Simulation summary

r2SCAN+U gives CaMnAlF7 in P2/m a density of 2.92 g/cm³ and an energy above competing phases of 54 meV/atom.

DFT-r2SCAN predicts that YRh2Si2 in I4/mmm has a density of 7.17 g/cm³, an energy above competing phases of -101 meV/atom, a cohesive energy of 6.06 eV/atom and a states at Fermi level of 0.44 per eV per atom.

DFT-r2SCAN gives LiYTi2O6 in Pmc21 a density of 4.41 g/cm³ and a cohesive energy of 6.59 eV/atom.

DFT-r2SCAN predicts that Cs2SrSiS4 in P21/c has a density of 3.52 g/cm³, an energy above competing phases of 0 meV/atom and a cohesive energy of 4.08 eV/atom.

DFT-r2SCAN gives Ni5Ga2Te2 in P-3m1 a density of 7.83 g/cm³, an energy above competing phases of 31 meV/atom, a cohesive energy of 4.01 eV/atom and a states at Fermi level of 0.63 per eV per atom.

DFT-r2SCAN predicts that MnNiAs in F-43m has a density of 7.10 g/cm³, an energy above competing phases of -11 meV/atom, a cohesive energy of 4.00 eV/atom and a states at Fermi level of 0.29 per eV per atom.

r2SCAN+rVV10 predicts that ordered Mg0.5Hg0.5Sb2 in F222 has a density of 6.30 g/cm³ and a cohesive energy of 2.35 eV/atom.

DFT-r2SCAN predicts that TlAg2Ga3Al4S12 in P21 has a density of 3.73 g/cm³, an energy above competing phases of 9 meV/atom and a cohesive energy of 3.95 eV/atom.

DFT-r2SCAN predicts that WTe7O24 in P-1 has a density of 6.38 g/cm³, an energy above competing phases of 18 meV/atom and a cohesive energy of 3.96 eV/atom.

Experiment gives Bi2TeSe2 (skippenite, R-3m) a density of 7.94 g/cm³ (calculated from X-ray cell). DFT-r2SCAN predicts that Bi2TeSe2 in P-3m1 has a density of 7.14 g/cm³, an energy above competing phases of 43 meV/atom and a cohesive energy of 2.72 eV/atom.

optB86b-vdW gives NaPt2S3 in P-3m1 a density of 6.98 g/cm³ and an energy above competing phases of -1 meV/atom.

DFT-r2SCAN predicts that Y2Sc2Te2Se3S2 in P-1 has a density of 4.76 g/cm³ and a cohesive energy of 4.93 eV/atom.

When Ni(OH)2 (P-3m1) is measured, the density is 3.95 g/cm³ (theophrastite, calculated from X-ray cell). r2SCAN+U+rVV10 gives nickel dihydroxide (Ni(OH)2) in P-3m1 a density of 4.07 g/cm³ and an energy above competing phases of -15 meV/atom.

r2SCAN+rVV10 gives Li4MgTe3 in R-3m a density of 3.88 g/cm³, an energy above competing phases of 27 meV/atom and a cohesive energy of 3.09 eV/atom.

As measured, TiGe2 (TiSi2 type, Fddd) has a density of 6.69 g/cm³ (X-ray). DFT-r2SCAN gives C49 titanium digermanide a density of 6.64 g/cm³, an energy above competing phases of 38 meV/atom, a cohesive energy of 4.54 eV/atom and a states at Fermi level of 0.26 per eV per atom.

DFT-r2SCAN predicts that Ga2Al3SeI9 in P1 has a density of 3.61 g/cm³, an energy above competing phases of 11 meV/atom and a cohesive energy of 2.72 eV/atom.